compound  system  functional  remark  transition level above valence band of In0.5Ga0.5As (+2/+1) [eV]
As vacancy with extra H near the As-terminated In₀.₅Ga₀.₅As(001)/Al₂O₃ interface  interface 1 (Al₂O₃ on the upper As-terminated In₀.₅Ga₀.₅As(001) face), 1.1 Å into the In₀.₅Ga₀.₅As  TASK  one site in one model; a metastable level in HSE06; the same calculation in HSE06 missed its lab check  0.59